Simulation summary

At the r2SCAN meta-GGA level, the N_O–N_O center in β-Ga₂O₃ in C2/m (ground-state configuration in each charge state) (remark: the pair may not be bound; its two charges lie on unlike sites or axes; not checked against measurements) shows a (0/2-) CTL above the VBM of 2.73 eV, a pressure coefficient of the (0/-2) charge transition level with respect to the valence band edge of 17 meV/GPa and a pressure coefficient of EC − ε(0/-2) of 28 meV/GPa.